| compound | symmetry | system | method | remark | energy relative to its best terrace site [eV] |
|---|---|---|---|---|---|
| RuAl | Pm-3m | adsorbed atomic O on the (110) surface, unreconstructed, with the step along [1-11], on the vicinal (5 4 -1) surface with terraces 10.9 Å wide, one O per 10.3 Å of step, with O at the step, bonded to 1 Al of the step's edge, 1 Ru of the step's edge and 1 Ru of the terrace | r²SCAN+rVV10 on rescaled PBEsol geometries | not checked against measurements; run without spin, though a magnetic state may lie lower | -0.06 |